Computed values

At the DFT (PBEsol) level, the (001) surface of Ga2Au8Mg (C2/m) (12.4 Å slab) shows a density of states N(E) averaged over approximately EF ± 0.2 eV of 0.291 states/eV per atom.
At the hybrid DFT (HSE06) level, the (100) surface of CuPdPtHf (I-4m2) (9.9 Å slab) shows a density of states N(E) averaged over approximately EF ± 0.2 eV of 0.550 states/eV per atom.
According to r2SCAN+SOC, Hf2Te3 (R-3) has a density of states N(E) averaged over approximately EF ± 0.2 eV of 0.409 states/eV per atom.
According to HSE12s, a slab cut parallel to the (110) plane of TlTm (thickness ~11 Å, Hg replacing the outermost Tl atoms) has a density of states N(E) averaged over approximately EF ± 0.2 eV of 0.566 states/eV per atom, a spin polarisation of the electronic states near the Fermi level of 8.97 % and a maximum atom-resolved spin moment of 2.165 μ_B.
At the hybrid DFT (HSE06) level, Sn2In4Au3 (I-4m2) (remark: doubtful) shows a density of states N(E) averaged over approximately EF ± 0.2 eV of 0.280 states/eV per atom.
According to WC, the (100) surface of SrGaN (P4/nmm) (7.5 Å film) has a density of states N(E) averaged over approximately EF ± 0.2 eV of 0.301 states/eV per atom.
At the DFT (PBEsol) level, the (110) surface of PtTi (P4/mmm) (5.9 Å slab) shows a density of states N(E) averaged over approximately EF ± 0.2 eV of 1.527 states/eV per atom.
At the optB88-vdW level, the (110) surface of Ag2PdY3 (P4/mmm) (5.0 Å slab) shows a density of states N(E) averaged over approximately EF ± 0.2 eV of 0.987 states/eV per atom.
At the vdW-DF level, the (010) surface of Ba2ZnAl2 (Immm) (10.3 Å film) shows a density of states N(E) averaged over approximately EF ± 0.2 eV of 0.972 states/eV per atom.
At the DFT (PBEsol) level, the (100) surface of ZnPt3Ti2 (C2/m) (4.1 Å slab) shows a density of states N(E) averaged over approximately EF ± 0.2 eV of 0.815 states/eV per atom and a maximum atom-resolved spin moment of 0.000 μ_B.
At the HISS level, a (100) film of ZrS (about 9 Å thick, with Te for the outermost S) shows a density of states N(E) averaged over approximately EF ± 0.2 eV of 0.600 states/eV per atom.
According to TM, NiIr (I4_1/amd) has a density of states N(E) averaged over approximately EF ± 0.2 eV of 1.111 states/eV per atom and an average vF of 3.392 10⁵ m/s.
At the r2SCAN+D3(BJ) level, a two-dimensional structure of PdPtTe3Se (P3m1) (number of layers: 3) shows a density of states N(E) averaged over approximately EF ± 0.2 eV of 0.428 states/eV per atom.
According to hybrid DFT (HSE06), CoMn3 (P6_3/mmc) has a density of states N(E) averaged over approximately EF ± 0.2 eV of 0.800 states/eV per atom.
According to DFT (r2SCAN), the (110) surface of Al3Ru5Ti2 (P2/m) (11.1 Å slab) has a density of states N(E) averaged over approximately EF ± 0.2 eV of 0.531 states/eV per atom.
According to r2SCAN+SOC, the (10-10) surface of Ga4Pt2RhBa (R-3m) (3.7 Å slab) (remark: doubtful) has a density of states N(E) averaged over approximately EF ± 0.2 eV of 0.595 states/eV per atom.